Simulation summary

formula, system, method, remark, impurity segregation energy at the most favourable site with respect to a substitutional lattice site in bulk Al3Sc (negative = exothermic) [eV]
Sc-site Mn at the Σ11 (113) symmetric grain boundary ([1-10] tilt axis) of L12-type Al3Sc, areal solute density 1/1.11 nm⁻², RPBE, not checked against measurements, -0.61